Simulation summary

When KMoF4 (P4/mbm) is calculated with DFT (r2SCAN), the magnetic moment per atom is 0.00 μB per atom.